Calculated properties

With PBEsol+DMFT at 600 K with a fixed double counting, paramagnetic, we obtain for gamma-AlTi in P4/mmm, no. 123 a charge gap of the paramagnetic DMFT solution of 0.0 eV, a m*/m_band (DMFT) of 1.32, a DMFT electronic specific heat coefficient per formula unit of 6.0 mJ/(mol K²), a maximum DMFT instantaneous local moment √⟨m_z²⟩ of 1.66 Bohr magnetons and a max. long-lived local moment mz (DMFT, PM phase) of 0.32 Bohr magnetons. Measurements on AlTi (phase not stated) find a band gap of 0 eV (metallic, no gap).